Computed values

## rhombohedral AlLaO3, defect pair of a Si-for-Al substitution and a La monovacancy, charge -2
r²SCAN results
remark: such values missed their lab check, which had only other elements
initial-state La 3d binding-energy shift from the perfect crystal (mean over 2 atoms 4.1 Å from the defect's centre): -0.30 eV